Rb2S (Pnma) was studied in PBEsol, where its lattice constant a equals 8.218 Å, its b-axis lattice constant equals 5.049 Å and its lattice parameter c equals 9.868 Å.